cadmium diarsenide (I4122), p-type carriers | r2SCAN with spin–orbit coupling (remark: The undoped crystal's own electrons and holes change the coefficient by 10 μV/K or more up to 10¹⁸ per cm³ at 600 K and up to 10¹⁹ at 900 K, and the second set's often at heavier doping and lower temperature too. Those values, of which some even have their sign reversed, hang on the gap, and on giving electrons and holes the same relaxation time. r2SCAN usually makes a gap too narrow. HSE06 gives these bands a gap of 0.93 eV) | thermoelectric power (TEP) at room temperature with doping of 1e+18 per cubic centimetre 486 μV/K | thermoelectric power (TEP) at room temperature with doping of 1e+19 per cubic centimetre 306 μV/K | thermoelectric power (TEP) at room temperature with doping of 1e+20 per cubic centimetre 165 μV/K | thermoelectric power (TEP) at room temperature with doping of 1e+21 per cubic centimetre 44 μV/K
lanthanum hydride oxide (P4/nmm) | DFT-r2SCAN | one-dimensional r.m.s. amplitude of vibration of lanthanum atoms at 298 K 0.068 angstrom | one-dimensional r.m.s. amplitude of vibration of oxygen atoms at 298 K 0.085 angstrom | one-dimensional r.m.s. amplitude of vibration of hydrogen atoms at 298 K 0.150 angstrom